First-principles data

Compound & Space group & Case & Theory & Lowest optical phonon frequency at Γ (imaginary shown as negative) [cm⁻¹] \\
\hline
Co4Ni & Immm & (100) biaxial strain, ε = -1.2% & PET-OMat-S (machine-learned potential) & 120.7 \\
Ba3HfO9TiZr & P3m1 & (0001) biaxial strain, ε = -1% & PET-OMat-S+D3(BJ) (machine-learned potential) & 90.96 \\